First-principles data

When Cd5BeS3Te3 (Cm) (-2.4% isotropic strain within the (001) plane) is calculated with DFT (PBEsol), the mh* (harmonic average over directions) is 0.260 m_e, the ΔE vs. the undeformed cell is 7.155 meV per atom and the average in-plane stress (tensile positive) is -1.749 GPa.
We ran SCAN on Si2H7NS (Cc) (+1.5% isotropic strain within the (001) plane) (remark: doubtful) and found that its mh* (harmonic average over directions) is 1.899 m_e.